Task: estimate the PBE result for Hg3SSeTe in P3m1 (remark: without LO-TO splitting).
Answer: highest optical phonon frequency at Γ 221 cm^-1

Task: estimate the PBE+D3(BJ) result for cadmium chloride in R$\bar{3}$m (+2% biaxial (0001) strain at constant perpendicular cell length) (remark: without LO-TO splitting).
Answer: highest optical phonon frequency at Γ 215 cm^-1

Q: What does PBEsol give for a two-dimensional crystal of ScSbSeTe$_{2}$ (ε$_{biax}$ = -1.2% in plane) (remark: without LO-TO splitting)?
A: The highest optical phonon frequency at Γ is 253 cm^-1.

Q: What does MACE-MPA-0 (machine-learned potential) give for Al$_{2}$Ni in Fm$\bar{3}$m (at the lattice parameters of RhAl$_{2}$) (remark: without LO-TO splitting)?
A: The highest optical phonon frequency at Γ is 249 cm^-1.